DFT results

baddeleyite-type hafnia, Hf_i defect, q = +1, S = 1/2, approximately C1 symmetry by PBEsol on HSE06 geometries → sum of Hf atomic spin populations 0.68 electrons, sum of O atomic spin populations 0.32 electrons
HfZrO4 (Pc), interstitial O, polar orthorhombic phase, Hf and Zr in alternate (001) planes, charge -1, spin 1/2, about C1 symmetry by r2SCAN on HSE06 geometries (remark: this charge is never the stable one) → sum of Hf atomic spin populations 0.01 electrons, sum of O atomic spin populations 1.01 electrons, sum of Zr atomic spin populations -0.02 electrons